First-principles data

MoRu$_3$Al$_2$ (No. 65) | DFT (PBEsol) | volume 13.6 Å3/atom
NbSn$_2$S$_6$ (No. 12) | r2SCAN+rVV10 | volume 22.3 Å3/atom